Simulation summary

1. InZrN in P3m1: r²SCAN formation energy -1.3 eV per atom
2. monoclinic O3 Zr5 in No. 8: r²SCAN formation energy -2.2 eV per atom